DFT results

- S segregant at the Σ11 (332)[1-10] STGB in fcc Cu, solute in its most stable interstitial site, area per solute 1.20 nm²: r²SCAN (remark: this method missed its lab check) solute binding energy relative to a substitutional site in bulk Cu, negative if bound -0.68 eV
- 3-atom nickel cluster on the (111) surface of silver, energetically preferred flat adsorption geometry: r2SCAN+rVV10 minimum Ni–Ni distance within the cluster 2.30 Å, shortest distance to a surface Ag atom 2.57 Å, cluster charge by Bader (QTAIM) partitioning 0.20 e, total Hirshfeld spin moment of the cluster 3.0 μ_B, adhesion energy from a single-point free-cluster reference at the supported geometry (positive if bound) 5.26 eV
- pair of neutral Li and In atoms in vacuum, head-on approach along the lowest potential curve found, at the stated c.m. energy: scalar-relativistic ωB97M-V (remark: not checked against measurements) turning-point distance for a collision energy of 1000 eV 0.330 Å, turning-point distance for a collision energy of 3000 eV 0.1976 Å
- pair of neutral F and Cr atoms in vacuum, head-on approach along the lowest potential curve found, at the stated c.m. energy: scalar-relativistic PBE0 (remark: not checked against measurements) turning-point distance for a collision energy of 1 eV 1.326 Å, turning-point distance for a collision energy of 3 eV 1.280 Å, turning-point distance for a collision energy of 10 eV 1.169 Å, turning-point distance for a collision energy of 30 eV 0.992 Å, turning-point distance for a collision energy of 100 eV 0.754 Å, turning-point distance for a collision energy of 300 eV 0.565 Å
- O diffusion along the Σ3(111)[1-10] symmetric tilt GB in fcc Al: RPBE (remark: the same calculation in r2SCAN missed its lab check) energy of substitutional O above the most favourable O configuration there 0.53 eV, E(O_i) − E(most stable O state there) 0.00 eV
- non-crystalline SiO2 with 4.1 surface OH per nm², reaction O-H* + (O)2HfCl2* → (O)3HfCl* + HCl (later ligand exchange; following O-H* + HfCl4 → O-HfCl3* + HCl and then O-H* + O-HfCl3* → (O)2HfCl2* + HCl; the grafted Hf is bonded to two O and one OH of the surface), cell cross-section 1.45 nm² parallel to the surface: rev-vdW-DF2//r2SCAN+rVV10 (remark: r2SCAN+rVV10 missed its lab check on barriers; one patch of a glass that a learned potential made) Ea 0.88 eV, energy barrier of the reverse surface reaction, from adsorbed products 0.29 eV, overall activation energy, largest rise from any state to a later one, with desorption included 1.17 eV
- beta-Ga2O3 (C2/m), C on Ga's site, tetrahedral Ga site, charge +1, C relaxed off the site, no free-carrier scattering, 1e20 defects/cm³, averaged over directions: r2SCAN + T-matrix and Boltzmann transport (remark: this method missed its lab check on dopants that give free carriers; the defect's scattering is probably a little low) κ_lat at room temperature with boundary scattering (L = 20 nm) 5.15 W/(m K), κ_lat at room temperature with boundary scattering (L = 100 nm) 8.09 W/(m K), κ_lat at room temperature with boundary scattering (L = 1000 nm) 12.3 W/(m K)
- wurtzite Ga0.75Sc0.25N with Al on 16.7% of the cation sites, stress-free, one quasi-random Ga28Sc12Al8N48 cell, single domain: DFT-LDA (remark: not checked against measurements) 33 component of the piezoelectric stress tensor e 1.76 C m⁻², 31 component of the piezoelectric stress tensor e -0.59 C m⁻², 15 component of the piezoelectric stress tensor e -0.30 C m⁻², substrate-clamped piezoelectric coefficient (e31,f) -1.45 C m⁻²
- wurtzite zinc monoxide (P63mc), phosphorus-on-oxygen substitution, charge state q = 0, spin S = 1/2, defect density 1×10²⁰ cm⁻³: HSE06 (partly with r2SCAN force constants) + T-matrix and Boltzmann transport (remark: the same calculation in r2SCAN missed its lab check; leaves out scattering by the defect's spin or reorientation; the change in the bonds probably reaches beyond the atoms calculated; the longest shear waves are probably too slow) mode-averaged phonon-defect scattering rate at 0.5 THz with only the interatomic force constants (IFCs) perturbed 0.23 ns⁻¹, mode-averaged phonon-defect scattering rate at 1 THz with only the interatomic force constants (IFCs) perturbed 3.4 ns⁻¹
- non-crystalline In–Ga–Zn oxide with [In]:[Ga]:[Zn] = 2:2:1, O atom (bonded to 3 Ga; 2.12 Å from the defect) at interstitial H (charge +1; as a hydroxyl; nearest metals Ga at 2.4 Å, In at 2.5 Å, Ga at 2.5 Å, Zn at 2.6 Å and Ga at 2.9 Å): r²SCAN (remark: such values missed their lab check; a learned potential made the glass) ¹⁷O quadrupolar coupling constant C_Q 5.53 MHz, η (EFG) 0.30
- one N atom replacing one O atom in amorphous In-Ga-Zn oxide (In:Ga:Zn atomic ratio 3:1:1), 3-fold O site, pre-defect bonds to In of 2.03/2.06/2.09 Å: HISS (remark: a learned potential made the glass; not checked against measurements, and a related check on crystals missed; one site in one model) ΔE for filling V_O with ½N2 (q = 0 → -1, EF = E_CBM, negative if favorable) 0.92 eV, ΔE for filling V_O with ½N2 (q = +2 → -1, EF = E_CBM, negative if favorable) 0.56 eV
- non-crystalline HfO2 with 6.7 surface OH groups per square nanometer, HfCl4 adsorbed on a full inhibitor layer of pyrrole (bound by pyrrole + OH* → C4H4N* + H2O; 3.3 per nm²), cell footprint 1.19 nm²: transition-state theory on optB88-vdW//r2SCAN+rVV10 (remark: not checked against measurements; one patch of a glass that a learned potential made; with estimated vibrations) activation energy of non-dissociative desorption at 250 °C (Arrhenius) 1.00 eV, 150 °C rate constant for desorption as the intact molecule, as log10(k/s⁻¹) 6.3, 250 °C rate constant for desorption as the intact molecule, as log10(k/s⁻¹) 8.6, 350 °C rate constant for desorption as the intact molecule, as log10(k/s⁻¹) 10.1
- gaseous W(CO)4(PH3), name: tetracarbonyl(phosphine)tungsten: B2GP-PLYP-D3(BJ)//ωB97X-D3(BJ) (remark: not checked against measurements) vertical ionization potential 7.93 eV, adiabatic ionization energy (AIE) 7.81 eV, EA_v 1.53 eV, EA (adiabatic) 1.73 eV, vertical detachment energy (VDE) of the anion 2.01 eV
- maslovite (BiPtTe), r2SCAN-relaxed structure: r²SCAN (remark: without dispersion, so weakly bound layers or chains may lie too far apart) mean Fermi velocity vF 5.88 ×10⁵ m/s
- Ir(111), with a quarter layer of O in fcc hollows (2×2), Cl atom (bonded to Hf; one of 2 alike) of intact adsorbed HfCl4, coverage 0.98 per nm²: PBEsol ΔSCF on r2SCAN+rVV10 geometries (remark: not checked against measurements) Cl 2p3/2 core-level shift (CLS) from Cl bound to Hf in gas-phase HfCl4 after conversion to the vacuum scale by adding the adsorbate-free surface's work function -2.37 eV
- orthorhombic Pd2In (Pnma), geometry optimized at the r²SCAN level, axis convention b < a < c: GGA-PBEsol (ρ₀λ)_a, constant mean free path 24.0 ×10⁻¹⁶ Ω m², ρ₀λ product along b (constant mean free path approximation) 11.3 ×10⁻¹⁶ Ω m², resistivity–mean free path product for transport along c, constant-λ approximation 10.1 ×10⁻¹⁶ Ω m², resistivity scaling figure of merit ρλ (constant-λ approximation, from orientation-averaged σ) 13.1 ×10⁻¹⁶ Ω m²